Computed values

V5W2Cr [I4/mmm] (at 6 GPa) was studied in PBEsol+DMFT, where its maximum long-time d-shell magnetic moment in the paramagnetic phase equals 0.323 Bohr magnetons, its largest instantaneous d-shell moment m_inst equals 2.003 Bohr magnetons and its ratio of the quasiparticle effective mass to the band mass equals 1.225.